Calculated properties

When InScN2 (space group Pna21) (+2.4% uniaxial strain along [100], other dimensions held) is calculated with PBEsol, the energy difference ΔE with respect to the unstrained lattice is 5.401 meV/atom and the longitudinal stress in uniaxial tension (+) or compression (−) is 4.930 GPa.
When HfZrGe2O8 (space group I-4) (+2% biaxial strain in the (100) plane) is calculated with PBE, the energy difference ΔE with respect to the unstrained lattice is 8.968 meV/atom and the average in-plane normal stress (+ tensile, − compressive) is 6.589 GPa.
When LaLuAl2O6 (space group I-42m) (+1.5% biaxial strain in the (001) plane) is calculated with PET-OMat-S (machine-learned potential), the energy difference ΔE with respect to the unstrained lattice is 4.295 meV/atom and the average in-plane normal stress (+ tensile, − compressive) is 4.203 GPa.
We ran GFN1-xTB (tight binding) on ordered AlP0.5As0.5 (space group R3m, no. 160) ((0001) plane strained biaxially by -1%) and found that its energy difference ΔE with respect to the unstrained lattice is 1.970 meV/atom and its average in-plane normal stress (+ tensile, − compressive) is -1.497 GPa.